| Compound | System | Functional | Remark | Mixing energy relative to isostructural PbSnS2 and PbSnSe2 sheets [meV/atom] |
|---|---|---|---|---|
| Sn2Pb2Se3S | isolated sheet | DFT (PBEsol) | doubtful: the cell and its end members may not have kept one structure | 15.12 |